Calculated properties

We ran B2GP-PLYP-D3(BJ)//ωB97X-D3(BJ) on gaseous Sn(iPr)(NMe2)2 (name: bis(dimethylamido)(isopropyl)tin) (remark: not checked against measurements) and found that its adiabatic ionization potential is 5.88 eV, its vertical electron affinity is 1.29 eV, its AEA is 1.96 eV and its negative-ion vertical detachment energy is 2.29 eV.